[r2SCAN+rVV10] amorphous phase of GeSe, reaction Ge-Se + H2 → Ge-H + H-Se of one molecule with one Ge-Se bond, at one 2.38 Å bond picked as typical, with the attacked Ge bonded to 2 Se and 2 Ge, and the leaving Se to 2 Ge at an angle of 105° to the bond, at the transition state (remark: a learned potential made the glass; other bonds change too): distance from the attacked Ge to the leaving Se = 2.67 Å, distance from the attacked Ge to the molecule's attacking H = 2.30 Å, distance from the molecule's attacking H to the transferred H = 2.00 Å, distance from the leaving Se to the transferred H = 1.48 Å